Computed values

ZrTaNbMoS8 (Pmm2) | vdW-DF-C09 (remark: doubtful: a missing or small moment may come from starting with too little spin, or none) | net spin moment 0.00 μB/atom
NpAs (Fm-3m), (001) facet, 11.4 Å thick | PBEsol+SOC | net spin moment 1.66 μB/atom